crystal & system & functional & remark & lowest resonant phonon-scattering frequency (sharp or broad, from the scattering phase shifts) [THz] \\
\hline
beta-Ga$_{2}$O$_{3}$ & interstitial silicon atom, defect charge of +4 & PBEsol (partly with r2SCAN force constants) + T-matrix & not checked against measurements; the defect's scattering is probably a little low; a charged defect's resonance can depend on the cell's size; rough, as a distortion around the defect is nearly unstable & 1.1 \\
zinc-blende AlP & interstitial hydrogen atom, defect charge of -1 & PBEsol (partly with r2SCAN force constants) + T-matrix & not checked against measurements; the defect's scattering is probably a little low; a charged defect's resonance can depend on the cell's size; rough, as an atom is too loosely held to be harmonic & 0.71 \\